Q: What does r²SCAN give for Al2Sr2O5 in Ima2?
A: The atomic volume is 12 A^3/atom.

Q: What does r2SCAN+rVV10 give for CdAlBSe4 in I-4?
A: The formation enthalpy is -0.6 eV per atom.

Task: estimate the r²SCAN result for Al2GaScO6 in R-3.
Answer: computed Eg^dir 5.23 eV

Task: estimate the r2SCAN+rVV10 result for LiSr2Cu3Se4 in P21/m.
Answer: total magnetic moment per atom 0.0 μ_B/atom